At the r2SCAN meta-GGA level, an O atom (neighbours Ga at 1.86 Å (which has 4 O), Ga at 1.88 Å (4 O), Ga at 1.88 Å (4 O)) in InGaZnO4 quenched into the amorphous state at 3 K ps⁻¹ (quenched sample no. 3, free of defects) (remark: not checked against measurements; a learned potential made the glass) shows an initial-state chemical shift of the O 1s binding energy from its mean in the defect-free film of 0.71 eV.